First-principles data

Within ωB97X-D3(BJ), the gas-phase ligand exchange AlH(CH3)Cl + AlH3 → AlH2Cl + AlH2(CH3) is found to have a bond length r(Al–C) (reactant 1, reacting bond) of 1.94 Å, a Mayer's bond order for the reacting aluminum-carbon bond in the first-listed reactant of 1.10, a first reactant's Hirshfeld charge on aluminum of 0.55 e, a bond distance d(Al–H) (reactant 2, reacting bond) of 1.59 Å, a MBO of the reacting Al–H bond in reactant 2 of 0.95 and a q(Al) (Hirshfeld, second reactant) of 0.49 e. Within ωB97X-D3(BJ), Al(C2H5)(CH3)Cl + Zn(C2H5)2 → Al(C2H5)2Cl + Zn(C2H5)(CH3) (gas-phase ligand exchange) is found to have a bond length r(Al–C) (reactant 1, reacting bond) of 1.94 Å, a Mayer's bond order for the reacting aluminum-carbon bond in the first-listed reactant of 1.11, a first reactant's Hirshfeld charge on aluminum of 0.57 e, a bond distance d(Zn–C) (reactant 2, reacting bond) of 1.96 Å, a MBO of the reacting Zn–C bond in reactant 2 of 0.97 and a q(Zn) (Hirshfeld, second reactant) of 0.48 e. the activated complex in the gas-phase protolytic reaction between Al(C2H5)3 and CH3CH2OH that yields Al(CH3CH2O)(C2H5)2 and C2H6 (singlet PES) was studied in ωB97X-D3(BJ), where its Al-C distance (breaking bond) equals 2.13 Å, its MBO of the breaking Al–C bond equals 0.67, its H-O distance (breaking bond) equals 1.17 Å, its MBO of the breaking H–O bond equals 0.50, its incipient Al–O bond distance equals 1.89 Å and its Mayer bond order (MBO) of the Al–O bond being formed equals 0.58. the product complex of the gas-phase ligand exchange Pt(MeCp)(CH3)3 + Al(C2H5)3 → Pt(C2H5)(MeCp)(CH3)2 + Al(C2H5)2(CH3) (singlet spin state) was studied in ωB97X-D3(BJ), where its d(Al–C) for the bond formed by the reaction equals 1.96 Å and its Mayer bond order of the Al–C bond formed in the reaction equals 1.17. the gas-phase conversion of AlH(CH3)(NH2) to AlH(NH2)2 via protonolysis by NH3 with release of CH4 was studied in ωB97X-D3(BJ), where its bond length r(Al–C) (reactant 1, reacting bond) equals 1.95 Å, its Mayer's bond order for the reacting aluminum-carbon bond in the first-listed reactant equals 1.08, its first reactant's Hirshfeld charge on aluminum equals 0.54 e, its bond distance d(H–N) (reactant 2, reacting bond) equals 1.01 Å and its MBO of the reacting H–N bond in reactant 2 equals 1.00. Rh(CH3)3F3 + Al(CH3)3 → Rh(CH3)4F2 + Al(CH3)2F (gas-phase ligand exchange) was studied in ωB97X-D3(BJ), where its bond distance d(Al–C) (reactant 2, reacting bond) equals 1.96 Å, its MBO of the reacting Al–C bond in reactant 2 equals 1.05 and its q(Al) (Hirshfeld, second reactant) equals 0.59 e.